With SevenNet-0 (machine-learned potential), we obtain for an In-on-Mg substitution in MgZrCo₄ in F4̄3m (1 of 4 replaced) an energy of substitution of -0.01 eV.
Calculations on a Cu-on-vanadium substitution in CsCl-type VRu (1 of 16 replaced) with DFT-r2SCAN yield an energy of substitution of -0.39 eV.
Calculations on a Te-on-S substitution (next to 3 Nb) in a sheet of NiNb₂S₄Se₂ (1 of 12 replaced) with PET-OMAD-S (machine-learned potential) yield an energy of substitution of 0.91 eV.
With BEEF-vdW, we obtain for substitutional Be in BC8 silicon (1 of 64 replaced) (remark: doubtful: it includes the strain energy of another functional's geometry) an energy of substitution of 1.24 eV.
Calculations on As substituting for O (site 6 of 7) in Zn2SeMoO7 in P21 (1 in 28) with DFT-HSE06 yield an energy of substitution of 5.22 eV.
Calculations on a B-on-Ga substitution (site 4 of 4) in Ga₄Al₃N₇ in Cm (1 of 8 replaced) with MACE-MPA-0 (machine-learned potential) yield an energy of substitution of 0.39 eV.
Calculations on a Pb-on-As substitution in iridium triarsenide (IrAs₃) in Im3̄ (1 of 24 replaced) with DFT-HSE06 yield an energy of substitution of 2.23 eV.
With DFT-PBEsol, we obtain for an Al-on-Si substitution in Rh₄NiSi₂ in R3̄m (1 of 8 replaced) an energy of substitution of 0.71 eV.
With r²SCAN+D3(BJ), we obtain for a C-on-N substitution (site 1 of 2) in Y₅ZrN₆ in C2/m (1 of 18 replaced) an energy of substitution of 2.86 eV.
With DFT-r2SCAN, we obtain for a Ru-on-In substitution in wurtzite indium phosphide (1 of 24 replaced) an energy of substitution of 1.91 eV.
Calculations on a Sb-on-Te substitution (site 2 of 3) in ordered Mg₀.₄Cd₀.₆Se₀.₄Te₀.₆ in Cm (1 of 9 replaced) with DFT (LDA) (remark: doubtful: it includes the strain energy of another functional's geometry) yield an energy of substitution of 1.66 eV.
Calculations on a Mn-on-Ge substitution (site 1 of 2) in Pd₂Ge in P31m (1 of 9 replaced) with DFT-r2SCAN yield an energy of substitution of 1.18 eV.
Calculations on a Ti-on-Sc substitution (14-fold site) in Mg₄Sc₃Ag in P4/mmm (1 of 12 replaced) with DFT-r2SCAN (remark: doubtful: the cells may be in different spin or electronic states, so their differences needn't come from the stated change) yield an energy of substitution of 0.39 eV.
With DFT-PBEsol, we obtain for Co substituting for Au in A15 Ta3Au in Pm-3n (1 in 8) an energy of substitution of -0.11 eV.
With r²SCAN+SOC, we obtain for a Bi-on-Ge substitution (site 3 of 6) in SnSi₃CGe₃ in Pm (1 of 12 replaced) (remark: doubtful: it includes the strain energy of another functional's geometry) an energy of substitution of 1.62 eV.
With r²SCAN+SOC, we obtain for an In-on-Hg substitution (next to 2 Se and 2 Te) in Cd₂Hg₄Se₃Te₃ in Cm (1 of 12 replaced) (remark: doubtful: it includes the strain energy of another functional's geometry) an energy of substitution of -0.29 eV.
Calculations on a Sb-on-As substitution in Cu₃AsTe₄ in Pmn2₁ (1 of 4 replaced) with DFT-PBEsol yield an energy of substitution of -0.11 eV.
With MACE-MPA-0 (machine-learned potential), we obtain for P substituting for N (site 2 of 2) in Hf8Al2C3N3 in P-3m1 (1 in 9) an energy of substitution of 2.18 eV.
With SG4, we obtain for a Ge-on-Si substitution in AgCuZnSiTe₄ in I4̄ (1 of 4 replaced) an energy of substitution of 0.01 eV.
With DFT-PBEsol, we obtain for a Ga-on-Al substitution (next to 2 Co and 6 Fe) in FeCoAl₂ in Pmma (1 of 16 replaced) an energy of substitution of 0.43 eV.
With PET-OMAD-S (machine-learned potential), we obtain for Br substituting for S (next to 1 Cd and 3 Hg) in MgCdHg3S5 in R3m (1 in 20) an energy of substitution of -0.38 eV.
With DFT-PBEsol, we obtain for an As-on-Si substitution in CaCo₂SiGe in I4mm (1 of 5 replaced) an energy of substitution of -0.04 eV.
With DFT-r2SCAN, we obtain for a Rb-on-Na substitution in Na₂CdBr₄ in Cmmm (1 of 8 replaced) an energy of substitution of -0.01 eV.
Calculations on a Sr-on-Y substitution in KYIn₂Cl₆ in R3 (1 of 4 replaced) with SevenNet-l3i5 (machine-learned potential) yield an energy of substitution of 0.53 eV.
With DFT-HSE06, we obtain for an Al-on-Si substitution (site 3 of 3) in ordered Si₀.₅Ge₀.₁Sn₀.₄ in I4̄m2 (1 of 15 replaced) (remark: doubtful: it includes the strain energy of another functional's geometry) an energy of substitution of 0.33 eV.
With rev-vdW-DF2, we obtain for Sb substituting for Se (site 1 of 2) in Cd2HgSeTe2 in P3m1 (1 in 6) (remark: doubtful: it includes the strain energy of another functional's geometry) an energy of substitution of 1.85 eV.
Calculations on As substituting for Se (site 2 of 4) in Ta2WSe4Te2 in P3m1 (1 in 16) with r²SCAN+rVV10 yield an energy of substitution of 1.70 eV.
Calculations on Pb substituting for Ge in ZnGeO3 in Pnma (1 in 8) with TM (remark: doubtful: it includes the strain energy of another functional's geometry) yield an energy of substitution of 3.44 eV.
With DFT-PBEsol, we obtain for S substituting for O (site 2 of 5) in TaTi5O12 in C2/m (1 in 24) an energy of substitution of 4.47 eV.
With r²SCAN+SOC, we obtain for Ga substituting for Ge in Zr3Nb2Ge3 in P63/mcm (1 in 12) (remark: doubtful: it includes the strain energy of another functional's geometry) an energy of substitution of 0.36 eV.
Calculations on an Au-on-Mg substitution in wolframite-type magnesium molybdate in P2/c (1 of 4 replaced) with DFT-r2SCAN yield an energy of substitution of 7.97 eV.
With vdW-DF3-opt2, we obtain for a Se-on-S substitution (6-fold site) in La₃NOS₂ in C2/m (1 of 8 replaced) (remark: doubtful: it includes the strain energy of another functional's geometry) an energy of substitution of 0.44 eV.